First-principles data

formula, symmetry, method, calculated E_gap [eV]
RbAgHfTe3, P21/m, HSE, 0.77
CaGeO₃, "C2/c, no. 15", HSE, 5.20